orthorhombic AgCuPtZn (Pmm2), (110) surface plane, 11.2 Å thin film | r2SCAN+D3(BJ)-ATM+SOC (remark: doubtful: it includes the strain energy of another functional's geometry) | surface energy per unit area: 1.41 J/m²
orthorhombic Ge2NiZr (Pmn21), (100) surface plane, 5.9 Å thin film | GGA-PBE | WF: 4.15 eV
monoclinic ordered BeSiAs1.5P0.5 (Pm) | GGA-PBEsol | mass per unit volume: 3.760 g cm⁻³ | mean nearest-neighbour distance: 2.239 angstrom | unit-cell parameter a: 6.418 angstrom | unit cell dimension b: 3.730 angstrom | unit-cell edge length c: 6.462 angstrom | β (conventional cell): 109.6 degrees
orthorhombic P2TaV (Imm2), (100) surface plane, 9.6 Å thin film | rVV10 | DOS near EF (about ±0.2 eV): 0.680 states/eV per atom